With PBEsol, we obtain for the (110) surface of Ni3CuAl2 (space group P4/mmm) (8.2 Å film) a surface energy per unit area of 1.83 J m⁻². With PBEsol, we obtain for the (10-11) surface of VNi6Ge6 (space group P6/mmm, hexagonal) (d_slab = 11.3 Å) a surface energy per unit area of 1.55 J m⁻². Calculations on the (110) surface of Zr5RuCo4 (space group P4/mmm) (9.0 Å film) with MACE-MPA-0 (machine-learned potential) yield a surface energy per unit area of 1.55 J m⁻². Calculations on the (110) surface of BeCN2 (space group I-42d, tetragonal) (d_slab = 5.4 Å) with HSE06 yield a surface energy per unit area of 0.23 J m⁻².